Simulation summary

crystal  system  functional  remark  result
bare (0001) face of ruthenium  reaction C8H17S* → C8H16 + SH* at a full inhibitor layer of 1-octanethiol (bound by OctSH → C8H17S* + ½ H2; 5.7 per nm²), supercell area of 1.57 nm²  transition-state theory on r2SCAN+rVV10  this method missed its lab check on layers' densities and losses; the loss may only thin the layer; with estimated vibrations  log10 of the net rate per site in s⁻¹, ignoring competing reactions (150 °C) -9.6; log10 of the net rate per site in s⁻¹, ignoring competing reactions (250 °C) -4.3; log10 of the net rate per site in s⁻¹, ignoring competing reactions (350 °C) -0.7; log10 of the net rate per site in s⁻¹, ignoring competing reactions (450 °C) 1.8
amorphous SiO₂ with 4.1 Si-CH₃ groups/nm²  (1-ethyl-1,4-cyclohexadiene)(ethylbenzene)ruthenium adsorbed, 1.45 nm² slab cell, gas phase at 10 Pa  transition-state theory on optB88-vdW//r2SCAN+rVV10  not checked against measurements; one patch of a glass that a learned potential made; the slab may have a lower form  log10 of the equilibrium fractional coverage by the intact molecule, ignoring reactions (250 °C) -5.6
bare NiAl(110)  reaction MoCl5 → MoCl4* + Cl* at a full inhibitor layer of butanethiol (bound by BuSH → C4H9S* + ½ H2; 6.5 per nm²), less one molecule per cell,, 0.92 nm² cell, gas at 10 Pa  transition-state theory on rev-vdW-DF2//r2SCAN+rVV10  not checked against measurements; each molecule is taken to wait as the bound ion; from a constrained structure, not a true saddle; the adsorbed precursor is ionized, so this holds only at about one per cell; the inhibitors move aside, over an unknown barrier; the reference layer relaxed to a lower form; the top may be a constrained point on the way into the layer; with estimated vibrations  log10 of the rate constant of the reaction from the adsorbed state in s⁻¹ (400 °C) -4.8
bare Cu(111)  reaction Hf(OiPr)4 → C12H27HfO4* + H* (by C-H scission; Hf(OiPr)4 = tetraisopropoxohafnium) at a full inhibitor layer of acetic acid (bound by AcOH → C2H3O2* + ½ H2; 6.7 per nm²), 1.48 nm² cell  r2SCAN+rVV10  not checked against measurements; the inhibitors move aside, over an unknown barrier  transition-state energy (relative to the separated reactants) 1.93 eV; activation barrier (from the adsorbed state) 2.75 eV; shift of the transition-state energy by the inhibitor (inhibited less uninhibited surface, each at its best site) 2.95 eV
a-HfO₂ slab with 6.7 surface OH per nm²  reaction O-H* + HfCl4 → O-HfCl3* + HCl at a full inhibitor layer of dichlorodimethylsilane (bound by SiMe2Cl2 + H* → SiC2H6Cl* + HCl; 3.3 per nm²), less one molecule per cell,, supercell area of 1.19 nm²  r2SCAN+rVV10  one patch of a glass that a learned potential made  reacting H-Cl distance at the transition state 1.33 Å; reacting Hf-O distance at the transition state 1.96 Å; reacting O-H distance at the transition state 1.78 Å; reacting Hf-Cl distance at the transition state 2.80 Å
clean TiN(100)  reaction Ru(chd)(CO)3 → Ru(chd)(CO)2* + CO* (Ru(chd)(CO)3 = tricarbonyl(1,3-cyclohexadiene)ruthenium) at a full inhibitor layer of trimethoxy(propyl)silane (bound by Si(nPr)(OMe)3 → SiC5H13O2* + CH3O*; 1.7 per nm²), less one molecule per cell,, 1.78 nm² slab cell, gas phase at 10 Pa  transition-state theory on rev-vdW-DF2//r2SCAN+rVV10  not checked against measurements; the product can fall back, so it assumes a further step that takes 1 s; with estimated vibrations  log10 of the net rate per site in s⁻¹, ignoring competing reactions (150 °C) -10.6; log10 of the net rate per site in s⁻¹, ignoring competing reactions (250 °C) -11.5; log10 of the net rate per site in s⁻¹, ignoring competing reactions (350 °C) -12.1
hydroxylated monoclinic ZrO2(-111), with 4.5 bridging OH per nm²  bis(acetylacetonato)dioxomolybdenum adsorbed, 1.33 nm² cell  transition-state theory on optB88-vdW//r2SCAN+rVV10  not checked against measurements; includes a rearrangement of the surface  Arrhenius activation energy of molecular desorption (250 °C) 1.92 eV; log10 of the rate constant of molecular desorption in s⁻¹ (150 °C) -1.8; log10 of the rate constant of molecular desorption in s⁻¹ (250 °C) 2.6; log10 of the rate constant of molecular desorption in s⁻¹ (350 °C) 5.6; log10 of the rate constant of molecular desorption in s⁻¹ (450 °C) 7.7
amorphous Si₂N₂O substrate exposing 1.7 NH₂, 3.4 OH and 3.4 NH sites per square nanometer  reaction O-H* + Ru(PhEt)(Et-chd) → O-Ru(PhEt)(Et-chd·H)* (Ru(PhEt)(Et-chd) = (1-ethyl-1,4-cyclohexadiene)(ethylbenzene)ruthenium), supercell area of 1.18 nm²  HSE06-D3(BJ)//r2SCAN+rVV10  r2SCAN+rVV10 missed its lab check on barriers; a lower path may exist; its edge-sharing tetrahedra may be unusually reactive; one patch of a glass that a learned potential made; the slab has a lower form  activation barrier (from the adsorbed state) 1.75 eV; transition-state energy (relative to the separated reactants) 0.66 eV
wurtzite-structure (B4) CoO(0001) with 5.7 bridging OH per nm², standing in for the native oxide of cobalt  H2O adsorbed on a full inhibitor layer of (dimethylamino)trimethylsilane (bound by SiMe3(NMe2) + H* → SiC3H9* + C2H7N; 2.8 per nm²), supercell area of 1.40 nm²  transition-state theory on HSE06-D3(BJ)//r2SCAN+rVV10  r2SCAN+rVV10 missed its lab check on layers' densities and losses; includes a rearrangement of the surface  Arrhenius activation energy of molecular desorption (250 °C) 0.44 eV; log10 of the rate constant of molecular desorption in s⁻¹ (150 °C) 11.8; log10 of the rate constant of molecular desorption in s⁻¹ (250 °C) 12.8
a-Al₂O₃ slab with 7.2 surface OH per nm²  reaction MoCl5 → MoCl4* + Cl* at a full inhibitor layer of octylphosphonic acid (bound by OctPO3H2 → OctPO3H2*; 4.5 per nm²), less one molecule per cell,, supercell area of 1.11 nm²  optB88-vdW//r2SCAN+rVV10  not checked against measurements; a product has no bond to the surface, and might desorb; a surface atom is drawn up, over an unknown barrier; one patch of a glass that a learned potential made; the reference layer relaxed to a lower form; the slab has a lower form  reaction energy (from the separated reactants to the adsorbed products) -1.27 eV
β-Si3N4(0001) with 6.0 OH and 6.0 NH per nm², carrying the product of O-H* + Mo(C6H6)2 → O-Mo(C6H6)(C6H6·H)*  reaction Mo(C6H6)(C6H6·H)* + H2 → Mo(C6H6·H)(H2)* + C6H6 (with the co-reactant's H-H bond parted), 1.50 nm² slab cell, gas phase at 10 Pa  transition-state theory on HSE06-D3(BJ)//r2SCAN+rVV10  not checked against measurements; the slab has a lower form  Arrhenius activation energy of desorption of the gaseous product (250 °C) 0.31 eV; log10 of the rate constant of desorption of the gaseous product in s⁻¹ (250 °C) 11.8
bare (110) face of molybdenum  tris(tert-butoxy)(hydroxy)silane adsorbed on a full inhibitor layer of butanethiol (bound by BuSH → C4H9S* + ½ H2; 5.9 per nm²), less one molecule per cell,, supercell area of 1.54 nm²  transition-state theory on rev-vdW-DF2//r2SCAN+rVV10  not checked against measurements; with estimated vibrations  log10 of the rate constant of molecular desorption in s⁻¹ (150 °C) 12.8